We ran r²SCAN+rVV10 on an N atom (bonded to 2 C and Zr) of intact adsorbed ZrCp(NMe2)3 on clean (010) face of orthorhombic NiSi (Pnma, shortest axis b) (surface coverage 0.44 nm⁻²) (remark: the thin slab distorts; the surface is metastable, as it has a lower form; partly dissociated, with a bond stretched by over 18%) and found that its internuclear distance of the nitrogen-carbon bond is 1.46 Å, its internuclear distance of the nitrogen-zirconium bond is 2.08 Å and its z − z(top heavy atom of the adsorbate-free surface) is 3.8 Å.
When an N atom (in C2H7NSi; bonded to 2 C and Si, and to Ir of the surface) of reacted SiH3(NMe2) (split into C2H7NSi (on Ir and O), H (on Ir) and OH (with O from the slab, with no bond to the surface)) on Ir(111) surface with a 1/4 ML (2×2) oxygen overlayer in fcc hollow sites (surface coverage 0.98 nm⁻²) is calculated with r²SCAN+rVV10 (remark: other products may be lower), the internuclear distance of the nitrogen-carbon bond is 1.48 Å, the internuclear distance of the nitrogen-silicon bond is 1.84 Å, the r(N_ads–Ir_surf) is 2.20 Å and the z − z(top heavy atom of the adsorbate-free surface) is 1.1 Å.
We ran r²SCAN+rVV10 on an N atom (bonded to 2 C and Si, and to Si of the surface) of intact adsorbed SiMe3(NMe2) on bare 4H-SiC(11-20) (coverage 0.93 per nm²) (remark: at best metastable, as a reacted form is lower) and found that its internuclear distance of the nitrogen-carbon bond is 1.50 Å, its internuclear distance of the nitrogen-silicon bond is 1.89 Å, its r(N_ads–Si_surf) is 1.99 Å and its z − z(top heavy atom of the adsorbate-free surface) is 1.9 Å.